First-principles data

With DFT-r2SCAN, we obtain for Zr3Ir2PdZnAl2 (Amm2) a field gradient Vzz (Ir) of 42.1 ×10²¹ V/m², a field gradient's asymmetry (Ir) of 0.14, a quadrupole coupling size (Ir) of 830 MHz and a highest NQR line (Ir) of 416 MHz.

With DFT-r2SCAN, we obtain for Zn$_{6}$CuPt$_{2}$ (C2/m, No. 12) a field gradient Vzz (Pt) of -3.40 ×10²¹ V/m² and a field gradient's asymmetry (Pt) of 0.74.

With DFT-r2SCAN, we obtain for IrRuCo (Imm2, No. 44) a field gradient Vzz (Ir) of -6.00 ×10²¹ V/m², a field gradient's asymmetry (Ir) of 0.25, a quadrupole coupling size (Ir) of 118 MHz and a highest NQR line (Ir) of 59.8 MHz.

Calculations on Al$_{2}$Au$_{2}$Pd$_{3}$ (C2/m, No. 12) with DFT-r2SCAN yield a field gradient Vzz (Au) of 14.8 ×10²¹ V/m², a field gradient's asymmetry (Au) of 0.79, a quadrupole coupling size (Au) of 195 MHz and a highest NQR line (Au) of 107 MHz.

Calculations on IrMnAgCl$_{6}$ (P$\bar{3}$1c, No. 163) with r2SCAN+U yield a field gradient Vzz (Ir) of -0.35 ×10²¹ V/m², a field gradient's asymmetry (Ir) of 0.00, a quadrupole coupling size (Ir) of 6.88 MHz and a highest NQR line (Ir) of 3.44 MHz.

Calculations on IrNi$_{2}$ (P$\bar{3}$m1, No. 164) with DFT-r2SCAN yield a field gradient Vzz (Ir) of 7.79 ×10²¹ V/m² and a field gradient's asymmetry (Ir) of 0.00.

With DFT-r2SCAN, we obtain for Zn$_{5}$AuBa$_{2}$ (Cmcm, No. 63) a field gradient Vzz (Au) of 31.3 ×10²¹ V/m², a field gradient's asymmetry (Au) of 0.56, a quadrupole coupling size (Au) of 414 MHz and a highest NQR line (Au) of 217 MHz.

With DFT-r2SCAN, we obtain for Au$_{2}$ScCaSi$_{2}$ (P$\bar{6}$m2, No. 187) a field gradient Vzz (Au) of 31.0 ×10²¹ V/m².

Calculations on Ga$_{8}$Au$_{2}$Pt$_{3}$ (Cmmm, No. 65) with DFT-r2SCAN yield a field gradient Vzz (Au) of 7.96 ×10²¹ V/m², a field gradient's asymmetry (Au) of 0.13, a quadrupole coupling size (Au) of 105 MHz and a highest NQR line (Au) of 52.8 MHz.

Calculations on Zn$_{5}$Au$_{4}$Y$_{2}$ (Fmmm, No. 69) with DFT-r2SCAN yield a field gradient Vzz (Au) of -8.97 ×10²¹ V/m², a field gradient's asymmetry (Au) of 0.25, a quadrupole coupling size (Au) of 119 MHz and a highest NQR line (Au) of 59.9 MHz.

Calculations on Pt$_{2}$MoHf$_{8}$ (C2/m, No. 12) with DFT-r2SCAN yield a field gradient Vzz (Pt) of 15.9 ×10²¹ V/m² and a field gradient's asymmetry (Pt) of 0.14.

Calculations on AuAgO$_{2}$ (C2/m, No. 12) with r2SCAN+rVV10 yield a field gradient Vzz (Ag) of 14.0 ×10²¹ V/m², a field gradient Vzz (Au) of -9.49 ×10²¹ V/m², a field gradient's asymmetry (Au) of 0.25, a quadrupole coupling size (Au) of 126 MHz and a highest NQR line (Au) of 63.4 MHz.

Calculations on GaPtV$_{2}$ (P4/mmm, No. 123) with DFT-r2SCAN yield a field gradient Vzz (Pt) of -33.6 ×10²¹ V/m² and a field gradient's asymmetry (Pt) of 0.00.

Calculations on PtRhNiMo (I$\bar{4}$m2, No. 119) with DFT-r2SCAN yield a field gradient Vzz (Mo) of 0.49 ×10²¹ V/m², a quadrupole coupling size (Mo) of 0.260 MHz and a highest NQR line (Mo) of 0.078 MHz.

Calculations on HgNa$_{4}$Br$_{4}$ (I4/m, No. 87) with r2SCAN+rVV10 yield a field gradient Vzz (Hg) of -2.14 ×10²¹ V/m² and a field gradient's asymmetry (Hg) of 0.00.

Calculations on SrAuGa2Sn (Imm2) with DFT-r2SCAN yield a field gradient Vzz (Au) of -11.9 ×10²¹ V/m² and a field gradient's asymmetry (Au) of 0.64.